DFT results

Compound & Space group & System & Functional & Electron affinity [eV] & experiment \\
\hline
anatase (titanium dioxide) & - & (110)-oriented surface, film thickness 4.0 Å & PBEsol & 4.16 & TiO2 (anatase, I41/amd): electron affinity 3.9 eV \\
1T-hafnium diselenide & P-3m1, trigonal & isolated sheet, 1-layer slab & rev-vdW-DF2 & 5.16 & - \\
InScN2 (indium scandium nitride) & Cm, monoclinic & (010)-oriented surface, film thickness 7.1 Å & PBEsol & 3.22 & - \\
CaFCl & P63/mmc, hexagonal & (11-20)-oriented surface, film thickness 5.9 Å & HSE06@PBE & 1.55 & - \\